DFT results

[r²SCAN] LuWO4 in P2/c, external pressure of 15 GPa (remark: without LO-TO splitting): highest zone-center phonon frequency = 893 cm-1